First-principles data

## rhenium boride (Re$_{3}$B) [Cmcm, no. 63], at 4 GPa
DFT-PBE results
maximum first-shell bond length around rhenium: 2.241 Å
(V − V$_{0}$)/V$_{0}$: -1.051 %

## tungsten molybdenum rhenium sulfide (W$_{2}$MoReS$_{8}$) [Pmm2, no. 25], +0.75% uniaxial strain along [100]
PBE+D3(BJ) results
maximum first-shell bond length around rhenium: 2.406 Å
mean ε$_{trans}$: -0.159 %

## orthorhombic molybdenum rhenium sulfide (Mo3ReS8) [Pmm2, no. 25], (010) in-plane biaxial strain of -0.8%
r2SCAN+D3(BJ) results
maximum first-shell bond length around rhenium: 2.399 Å
strain along the (010) plane normal: 0.423 %

## WMo2ReS8 [Cm], -4.5% uniaxial strain along [010]
r2SCAN+D3(BJ) results
maximum first-shell bond length around rhenium: 2.390 Å
mean ε$_{trans}$: 1.063 %